* zinc blende AlN with In on 12.5% of the cation sites and La on 12.5% of the cation sites, stress-free, one quasi-random Al36In6La6N48 cell: HSE06 on r2SCAN+rVV10 geometries (remark: this method missed its lab check) calculated band gap (counting any defect levels) 3.14 eV
* SiF4 adsorbed on Si-terminated IrSi(011) (axes b < a < c) precovered with 10.2 F per nm², surface cell area 1.57 nm²: rev-vdW-DF2 (remark: the surface itself rearranges; the layer rearranges into a lower form than its reference; the layer has a lower arrangement that the search missed; the search may have missed a lower arrangement of the layer; may include a further rebuilding of the surface) longest F-Si bond length within the adsorbate 1.58 Å
* otherwise H-covered InN(0001), reaction GeH4(g) + NH2* → NH(GeH3)* + H2(g) (exchange with a surface group; the two bonds swap partners) at a surface In atom, H on three top atoms in four, a neighbouring In bears H, 1.30 nm² cell: ωB97M-V//r2SCAN+rVV10 (remark: not checked against measurements; the surface rearranged as it relaxed) adsorption energy before reaction (negative if bound) -0.58 eV, reaction energy (from the separated reactants to the separated products) 0.33 eV, reaction energy (from the separated reactants to the adsorbed products, before desorption) 0.32 eV, desorption energy of the gaseous product 0.01 eV
* formation of Mo(C6H6)* and C6H6* from Mo(C6H6)2* on molybdenum (110) precovered with CO at an areal density of 9.1 × 10¹⁴ cm⁻², surface cell area 1.75 nm²: harmonic transition-state theory on r2SCAN+rVV10//rev-vdW-DF2 (remark: the same calculation in rev-vdW-DF2 missed its lab check on clean surfaces' barriers; the program warned about an electronic state; the barrier may be too high, as the path starts above the reactants' lowest state; the path may rise further; only an estimate, as no saddle converged; may be too fast, as any rise to the separated fragments isn't counted) log10 of the forward rate constant in s⁻¹ (200 °C) 2.9, log10 of the forward rate constant in s⁻¹ (300 °C) 4.6, log10 of the forward rate constant in s⁻¹ (400 °C) 5.7
* (001)-oriented anatase TiO2 after surface hydroxylation (4.7 × 10¹⁴ terminal OH groups/cm²), F atom (bonded to 2 Ti of the surface) of reacted NF3 (split into NO (with O from the slab, with no bond to the surface) and 3 × F (on Ti)), θ = 0.78 nm⁻²: r2SCAN on r2SCAN+rVV10 geometries (remark: the real surface's full reconstruction is left out; other products may be lower) Bader charge of F (ground state) -0.73 e, Bader charge of F (with the core hole, counting its charge) -0.01 e, adsorbate's gain of Bader electrons with the core hole (which overstates the charge transfer) 0.27
* defect complex of N_O and H near the interface of amorphous Al2O3 on amorphous InGa3Zn2O8, in the amorphous InGa3Zn2O8, 2.5 Å away from interface 1: HISS (remark: one site in one model; a metastable level in HSE06; the glass itself may hold the carrier; the passivant doesn't stay bonded at the defect; includes a wider rearrangement of the stack; an unsure charge correction; the same calculation in HSE06 missed its lab check) transition level above valence band of amorphous InGa3Zn2O8 (+4/+3) 3.07 eV, transition level above valence band of amorphous InGa3Zn2O8 (+3/+2) 3.18 eV, transition level above valence band of amorphous InGa3Zn2O8 (+2/+1) 3.00 eV
* RhCl3 adsorbed on Rh(111) precovered with 9.9 Si per nm², 1.01 nm² cell: RPBE//rev-vdW-DF2 (remark: the same calculation in rev-vdW-DF2 missed its lab check on clean surfaces; a bond is so stretched that an adsorbate may be little more than its pieces; it may split as it lands) adsorption energy (negative if bound) -5.29 eV
* beta-Si3N4 [P6_3/m], Al-Si pair (Al_{Si}–Si_{N}), N site with 3 Si ligands, mean bond length 1.73 Å, net spin moment 1 μB when the charge is +1 and 0 μB when it is 0: HSE06 (remark: one charge is never the lowest (negative U); the pair isn't bound at some charges) transition level above valence band (+1/0) 1.74 eV, transition level below conduction band (+1/0) 4.03 eV
* pre-reaction complex of the gas-phase ligand exchange WOF4 + Al(C2H5)3 → WO(C2H5)F3 + Al(C2H5)2F, singlet state: PBE0-D3(BJ)//ωB97X-D3(BJ) (remark: not checked against measurements) enthalpy at 298 K relative to the separated reactants -37.4 kJ/mol
* initially bare W(110), after adding 14.2 O per nm², one impact of a neutral 15 eV Ar atom, incident along the normal, aimed at a point 0.1 Å from the middle of the widest gap between the top atoms, on a line that passes 1.47 Å from O 1.2 Å above the top and 1.59 Å from O 1.2 Å above the top, slab at 0 K, depths below the host's highest atom, negative above it: r2SCAN molecular dynamics (remark: one trajectory, not a mean) gain in potential energy (at 64.3 fs) 7.50 eV, gain in potential energy (at 77 fs) 6.08 eV, gain in potential energy (at 88.8 fs) 5.55 eV, gain in potential energy (at 100.6 fs) 4.31 eV, gain in potential energy (at 112.3 fs) 5.43 eV, gain in potential energy (at 152.7 fs) 4.06 eV
* wurtzite BeO [P63mc], Ga migration by the vacancy mechanism, path: the lowest for long-range travel within one plane, on Be's site, paired with a vacancy of Be, charge -1: HSE06 (remark: a rival form or path lies close; not checked against measurements) migration volume (positive if pressure raises the barrier) 2.6 Å³, slope of the migration barrier with tensile biaxial strain in the (001) plane 19 meV/%, slope of the migration barrier with tensile strain under uniaxial stress along [100] (minimum over orientations) 0 meV/%, slope of the migration barrier with tensile strain under uniaxial stress along [100] (maximum over orientations) 16 meV/%
* interstitial H in amorphous In-Ga-Zn oxide (In:Ga:Zn = 10:1:1), 177-atom sample no. 7, Fermi level at the conduction band minimum, against ½H2: HISS (remark: a learned potential made the glass; not checked against measurements; includes a lasting rearrangement of the glass) formation energy at the most stable site (charge -1, as a hydroxyl beside two trapped electrons) -0.59 eV
* adsorbate-free Ru(0001), reaction Ru(EtCp)2 → Ru(EtCp)* + EtCp* (dissociative adsorption), 1.01 nm² surface cell: transition-state theory on rev-vdW-DF2//r2SCAN+rVV10 (remark: r2SCAN+rVV10 missed its lab check on barriers; a higher saddle may lie on the way; crowded by its periodic images; the saddle covers only a later part of the step) log10 of the rate constant of crossing the barrier in s⁻¹ (from an intermediate, 100 °C) 7.8, log10 of the rate constant of crossing the barrier in s⁻¹ (from an intermediate, 200 °C) 8.9, log10 of the rate constant of crossing the barrier in s⁻¹ (from an intermediate, 300 °C) 9.7, log10 of the rate constant of crossing the barrier in s⁻¹ (from an intermediate, 400 °C) 10.2
* corundum (Al2O3), Rh atom occupying an Al lattice site (Rh_{Al}), charge -2, spin 1, about C3 symmetry, nucleus: O with 4 Al at 1.84 to 2.00 Å, 4.83 Å from the atom with the most spin, mean of 3 alike: HSE06 isotropic ¹⁷O hyperfine coupling a -1.34 MHz, axial ¹⁷O hyperfine coupling b (A∥ = a + 2b) -0.29 MHz, quadrupole coupling eQVzz/h of ¹⁷O 3.04 MHz, field-gradient asymmetry η 0.42, net spin on the atom (in its Voronoi cell) 0.003 electrons, net p spin on the atom (in its PAW sphere) 0.002 electrons
* H abstraction from adsorbed 1,3-CHD by the Pt(111) surface to form cyclo[CH2CHCHCHCHCH]* and H*, chd: 1,3-cyclohexadiene: non-spin-polarized r2SCAN+rVV10//rev-vdW-DF2 (remark: the same calculation in rev-vdW-DF2 missed its lab check; these minima needn't be the lowest) forward barrier from the local minimum just before the transition state 0.598 eV, reverse barrier from the local minimum just after the transition state 0.974 eV
* aqueous AlCl2(H2O)-SbH2 + HF reaction (Al–Sb cleavage, AlSb cluster model), plus 3 explicit H2O, etchant conc. 1 M, route beginning with attachment of the incoming group to the metal: PBE0-D3(BJ)/SMD//B3LYP-D4 (remark: this method missed its lab check; the change with temperature is unreliable; the metal has fewer neighbors than in many solids, so may react far more easily than its film; the metal may hold too few waters; ωB97M-V's barriers on metals are below measured ones) log10 of the Eyring rate per bond in s⁻¹ (80 °C, 1 mol/L of etchant) 4.8